## a-Ga-Zn-O (cation ratio Ga:Zn = 1:5), O atom (bonded to 4 Zn; 3.42 Å from the defect) at an O vacancy holding two H (charge 0; as two H on metals; the missing O was bonded to 1 Ga and 3 Zn; nearest metals Zn at 1.6 Å, Ga at 2.0 Å, Zn at 2.2 Å, Zn at 2.3 Å and Ga at 3.3 Å)
r²SCAN results
remark: such values missed their lab check; a learned potential made the glass
¹⁷O quadrupole coupling constant (C_Q): 1.70 MHz
asymmetry parameter η of the electric field gradient tensor: 0.80

## amorphous multicomponent oxide with In, Ga and Zn cations in a mole ratio of 2:1:2, O atom (bonded to 2 In and 2 Zn; 3.82 Å from the defect) at an O vacancy (charge +2; the missing O was bonded to 2 In, 1 Ga and 1 Zn; nearest metals Ga at 1.6 Å, Zn at 1.9 Å, In at 2.5 Å, In at 2.7 Å and In at 3.3 Å)
r²SCAN results
remark: such values missed their lab check; a learned potential made the glass; includes a lasting rearrangement of the glass
¹⁷O quadrupole coupling constant (C_Q): -3.44 MHz
asymmetry parameter η of the electric field gradient tensor: 0.18

## amorphous multicomponent oxide with In, Ga and Zn cations in a mole ratio of 3:2:1, O atom (bonded to 1 In, 1 Ga and 2 Zn; 3.30 Å from the defect) at an O vacancy holding one H (charge -1; as H on metal; the missing O was bonded to 2 In, 1 Ga and 1 Zn; nearest metals Zn at 1.8 Å, Ga at 2.0 Å, In at 2.2 Å, In at 2.6 Å and In at 3.3 Å)
HSE06 on r2SCAN geometries results
remark: such values missed their lab check; a learned potential made the glass; it may ionize in a larger cell; metals trap two of the electrons, and in HSE06 such forms are almost never as stable as charge +1; includes a lasting rearrangement of the glass
¹⁷O quadrupole coupling constant (C_Q): 2.27 MHz

## amorphous multicomponent oxide with In, Ga and Zn cations in a mole ratio of 10:1:1, O atom (of a hydroxyl; neighbours In at 2.08 Å (which has 3 O), In at 2.21 Å (6 O), In at 2.43 Å (5 O); H at 1.017 Å; 1.02 Å from the defect) at interstitial H (charge -1; as a hydroxyl; nearest metals In at 2.6 Å, In at 2.6 Å, In at 2.7 Å, In at 2.8 Å and In at 3.1 Å)
HSE06 on r2SCAN geometries results
remark: such values missed their lab check; a learned potential made the glass; it may ionize in a larger cell; metals trap two of the electrons, and in HSE06 such forms are almost never as stable as charge +1
¹⁷O quadrupole coupling constant (C_Q): -3.98 MHz
asymmetry parameter η of the electric field gradient tensor: 0.40

## amorphous multicomponent oxide with In, Ga and Zn cations in a mole ratio of 2:3:1, O atom (bonded to 1 In, 1 Ga and 1 Zn at 1.84 to 2.17 Å), sample 6, generated by quenching, no defect introduced
r2SCAN with semicore states results
remark: such values missed their lab check; a learned potential made the glass
¹⁷O quadrupole coupling constant (C_Q): 4.81 MHz

## amorphous In-Ga-Zn oxide (In:Ga:Zn = 1:3:2), O atom (bonded to 1 In and 2 Ga; 3.04 Å from the defect) at an O vacancy with one H 2.2 Å away (charge -1; as H on metal; the missing O was bonded to 3 Ga; the metals nearest to the vacant site are Ga at 1.6 Å, Ga at 1.6 Å, Ga at 2.5 Å, Ga at 3.2 Å and Ga at 3.3 Å)
r²SCAN results
remark: such values missed their lab check; a learned potential made the glass; metals trap two of the electrons, and in HSE06 such forms are almost never as stable as charge +1
¹⁷O quadrupole coupling constant (C_Q): 5.95 MHz
asymmetry parameter η of the electric field gradient tensor: 0.56

## a-In-Zn-O (cation ratio In:Zn = 1:2), O atom (bonded to 2 In and 2 Zn; 3.43 Å from the defect) at an O vacancy holding one H (charge +1; as H on metal; the missing O was bonded to 5 Zn; nearest metals Zn at 1.9 Å, Zn at 2.0 Å, Zn at 2.1 Å, Zn at 2.4 Å and Zn at 2.5 Å)
HSE06 on r2SCAN geometries results
remark: such values missed their lab check; a learned potential made the glass
¹⁷O quadrupole coupling constant (C_Q): -2.29 MHz

## amorphous Ga-Zn oxide (Ga:Zn = 1:2), O atom (bonded to 2 Ga and 2 Zn; 2.68 Å from the defect) at interstitial H (charge +1; as a hydroxyl; nearest metals Zn at 2.4 Å, Ga at 2.4 Å, Zn at 2.5 Å, Zn at 2.7 Å and Ga at 2.9 Å)
r²SCAN results
remark: such values missed their lab check; a learned potential made the glass
¹⁷O quadrupole coupling constant (C_Q): 2.62 MHz
asymmetry parameter η of the electric field gradient tensor: 0.81

## a-In-Ga-O (cation ratio In:Ga = 2:1), O atom (bonded to 2 In and 1 Ga; 3.05 Å from the defect) at an O vacancy holding two H (charge 0; as two H on metals; the missing O was bonded to 1 In and 2 Ga; nearest metals Ga at 2.0 Å, Ga at 2.1 Å, In at 2.4 Å, In at 2.9 Å and Ga at 3.6 Å)
LAK on r2SCAN geometries results
remark: such values missed their lab check; a learned potential made the glass
¹⁷O quadrupole coupling constant (C_Q): 4.35 MHz

## amorphous InGaZnO₄ cooled from the melt at 3 K/ps, O atom (bonded to 2 In and 1 Zn; 3.64 Å from the defect) at an O vacancy with one H 4.4 Å away (charge +1; as H on metal; the missing O was bonded to 2 Ga and 1 Zn; the metals nearest to the vacant site are Ga at 1.8 Å, Ga at 2.0 Å, Zn at 2.7 Å, Zn at 2.9 Å and Zn at 3.2 Å)
r²SCAN results
remark: such values missed their lab check; a learned potential made the glass
¹⁷O quadrupole coupling constant (C_Q): 4.69 MHz
asymmetry parameter η of the electric field gradient tensor: 0.54

## amorphous multicomponent oxide with In, Ga and Zn cations in a mole ratio of 1:3:6, O atom (bonded to 1 Ga and 3 Zn at 1.88 to 2.10 Å) (the lower in coupling of 2 such), sample 8, generated by quenching, no defect introduced
LAK on r2SCAN geometries results
remark: such values missed their lab check; a learned potential made the glass
¹⁷O quadrupole coupling constant (C_Q): -1.74 MHz

## a-In-Ga-O (cation ratio In:Ga = 3:1), O atom (bonded to 3 In and 1 Ga at 1.87 to 2.38 Å), sample 8, generated by quenching, no defect introduced
LAK on r2SCAN geometries results
remark: such values missed their lab check; a learned potential made the glass
¹⁷O quadrupole coupling constant (C_Q): 4.17 MHz

## amorphous Ga2O3, O atom (bonded to 3 Ga; 3.65 Å from the defect) at an O vacancy holding two H (charge 0; as two H on metals; the missing O was bonded to 3 Ga; nearest metals Ga at 1.9 Å, Ga at 2.2 Å, Ga at 2.6 Å, Ga at 2.7 Å and Ga at 2.9 Å)
r²SCAN results
remark: such values missed their lab check; a learned potential made the glass
¹⁷O quadrupole coupling constant (C_Q): 4.82 MHz
asymmetry parameter η of the electric field gradient tensor: 0.54

## a-In-Ga-O (cation ratio In:Ga = 1:1), O atom (bonded to 3 Ga; 3.85 Å from the defect) at an O vacancy with one H 2.1 Å away (charge -1; as H on metal; the missing O was bonded to 3 Ga; the metals nearest to the vacant site are Ga at 1.7 Å, In at 1.7 Å, Ga at 2.7 Å, Ga at 3.3 Å and Ga at 3.4 Å)
LAK on r2SCAN geometries results
remark: such values missed their lab check; a learned potential made the glass; metals trap two of the electrons, and in HSE06 such forms are almost never as stable as charge +1; includes a lasting rearrangement of the glass
¹⁷O quadrupole coupling constant (C_Q): 5.02 MHz

## amorphous In-Zn oxide (In:Zn = 1:5), O atom (bonded to 1 In and 3 Zn at 1.94 to 2.23 Å), defect-free, quenched sample 3
r2SCAN with semicore states results
remark: such values missed their lab check; a learned potential made the glass
¹⁷O quadrupole coupling constant (C_Q): -2.39 MHz

## a-In-Zn-O (cation ratio In:Zn = 1:1), O atom (bonded to 1 In and 3 Zn; 3.08 Å from the defect) at interstitial H (charge -1; as a hydroxyl; nearest metals In at 2.6 Å, Zn at 2.6 Å, In at 2.6 Å, In at 2.9 Å and Zn at 2.9 Å)
HSE06 on r2SCAN geometries results
remark: such values missed their lab check; a learned potential made the glass; metals trap two of the electrons, and in HSE06 such forms are almost never as stable as charge +1; includes a lasting rearrangement of the glass
¹⁷O quadrupole coupling constant (C_Q): 2.43 MHz

## amorphous Ga-Zn oxide (Ga:Zn = 5:1), O atom (bonded to 1 Ga and 2 Zn; 3.92 Å from the defect) at interstitial H (charge +1; as a hydroxyl; nearest metals Ga at 2.3 Å, Zn at 2.3 Å, Ga at 2.6 Å, Ga at 2.7 Å and Ga at 2.8 Å)
HSE06 on r2SCAN geometries results
remark: such values missed their lab check; a learned potential made the glass; includes a lasting rearrangement of the glass
¹⁷O quadrupole coupling constant (C_Q): 5.54 MHz

## amorphous multicomponent oxide with In, Ga and Zn cations in a mole ratio of 2:1:3, O atom (bonded to 1 In and 2 Ga; to 2 In and 2 Ga without the defect; 3.69 Å from the defect) at an O vacancy with one H 3.7 Å away (charge +1; as H on metal; the missing O was bonded to 3 In and 2 Zn; the metals nearest to the vacant site are Zn at 2.2 Å, In at 2.2 Å, In at 2.3 Å, In at 2.5 Å and Zn at 2.5 Å)
HSE06 on r2SCAN geometries results
remark: such values missed their lab check; a learned potential made the glass; the sign means little, as η is near 1
¹⁷O quadrupole coupling constant (C_Q): -3.95 MHz

## a-In-Ga-O (cation ratio In:Ga = 1:2), O atom (bonded to 1 In and 3 Ga; to 1 In and 2 Ga without the defect; 2.80 Å from the defect) at an O vacancy holding one H (charge -1; as H on metal; the missing O was bonded to 1 In and 2 Ga; nearest metals Ga at 1.6 Å, In at 1.7 Å, Ga at 2.1 Å, Ga at 3.2 Å and Ga at 3.8 Å)
LAK on r2SCAN geometries results
remark: such values missed their lab check; a learned potential made the glass; metals trap two of the electrons, and in HSE06 such forms are almost never as stable as charge +1
¹⁷O quadrupole coupling constant (C_Q): 2.77 MHz

## amorphous multicomponent oxide with In, Ga and Zn cations in a mole ratio of 2:1:1, O atom (bonded to 1 In, 1 Ga and 1 Zn; 3.72 Å from the defect) at an O vacancy (charge 0; the missing O was bonded to 3 In and 1 Zn; nearest metals In at 1.8 Å, Zn at 2.1 Å, In at 2.3 Å, In at 2.3 Å and Ga at 3.3 Å)
LAK on r2SCAN geometries results
remark: such values missed their lab check; a learned potential made the glass
¹⁷O quadrupole coupling constant (C_Q): 4.51 MHz

## amorphous In-Ga-Zn oxide (In:Ga:Zn = 5:1:6), O atom (bonded to 1 In, 1 Ga and 2 Zn; 3.72 Å from the defect) at interstitial H (charge -1; as H on metal; nearest metals Zn at 1.6 Å, In at 2.0 Å, Zn at 2.4 Å, Zn at 2.6 Å and Zn at 3.2 Å)
r²SCAN results
remark: such values missed their lab check; a learned potential made the glass; usually not the lowest form at this charge; includes a lasting rearrangement of the glass
¹⁷O quadrupole coupling constant (C_Q): 1.66 MHz
asymmetry parameter η of the electric field gradient tensor: 0.55

## amorphous multicomponent oxide with In, Ga and Zn cations in a mole ratio of 3:1:1, O atom (bonded to 1 In and 2 Ga; to 2 In and 2 Ga without the defect; 3.23 Å from the defect) at an O vacancy (charge 0; the missing O was bonded to 2 In and 1 Ga; nearest metals In at 1.4 Å, Ga at 1.8 Å, In at 2.9 Å, In at 3.3 Å and Zn at 3.5 Å)
LAK on r2SCAN geometries results
remark: such values missed their lab check; a learned potential made the glass; includes a lasting rearrangement of the glass
¹⁷O quadrupole coupling constant (C_Q): 4.91 MHz

## a-Ga-Zn-O (cation ratio Ga:Zn = 1:1), O atom (neighbours Ga at 1.80 Å (which has 4 O), Zn at 1.95 Å (4 O), Zn at 1.98 Å (4 O); 3.4 Å from the defect) at an O vacancy (charge 0; the missing O was bonded to 2 Ga and 1 Zn; nearest metals Ga at 1.5 Å, Ga at 1.7 Å, Zn at 2.5 Å, Ga at 3.5 Å and Ga at 3.8 Å)
LAK on r2SCAN geometries results
remark: such values missed their lab check; a learned potential made the glass
¹⁷O quadrupole coupling constant (C_Q): -5.09 MHz
asymmetry parameter η of the electric field gradient tensor: 0.57

## amorphous multicomponent oxide with In, Ga and Zn cations in a mole ratio of 4:1:1, O atom (bonded to 1 In, 1 Ga and 1 Zn at 1.86 to 2.07 Å), sample 7, generated by quenching, no defect introduced
r2SCAN with semicore states results
remark: such values missed their lab check; a learned potential made the glass
¹⁷O quadrupole coupling constant (C_Q): 4.89 MHz